Calculated properties

formula, system, functional, remark, result
reaction Zr(CH3O)(MeCp)2(CH2)* → Zr(CH3O)(MeCp)2* + CH2* on Si-terminated ZrSi2(021) (axes c < a < b), -, optB88-vdW//rev-vdW-DF2, the same calculation in rev-vdW-DF2 missed its lab check, "E_TS − E_IS, with the adsorbed reactant as initial state 0.70 eV"
In-Zn-O in the amorphous phase (In:Zn at. ratio 5:1), "O atom (bonded to 4 In; 2.72 Å from the defect) at an O vacancy holding two H (charge 0; as two H on metals; the missing O was bonded to 3 In; nearest metals In at 1.8 Å, In at 2.3 Å, In at 2.4 Å, In at 3.1 Å and In at 3.3 Å)", r2SCAN, "such values missed their lab check; a learned potential made the glass; the sign means little, as η is near 1", C_Q (e²qQ/h) of ¹⁷O 2.39 MHz; EFG asymmetry parameter η 0.96